{"formula": "initially bare Si(100), with buckled dimers (p(2×2)), after adding 13.5 F per nm²", "case": "one impact of a neutral 25 eV H atom, incident along the normal, aimed at a point 0.1 Å from the highest Si atom, on a line that passes 1.30 Å from F 0.8 Å above the top and 1.50 Å from F 0.6 Å above the top, slab at 0 K, depths below the host's highest atom, negative above it", "xc": "r2SCAN molecular dynamics", "remark": "the pseudopotentials make the closest collision's repulsion too low; one trajectory, not a mean", "substrate kinetic energy Ek at 0.1 fs [eV]": 0.00, "substrate kinetic energy Ek at 1 fs [eV]": 0.00, "substrate kinetic energy Ek at 2 fs [eV]": 0.00, "substrate kinetic energy Ek at 2.9 fs [eV]": 0.00, "substrate kinetic energy Ek at 4 fs [eV]": 0.13, "substrate kinetic energy Ek at 4.5 fs [eV]": 0.80}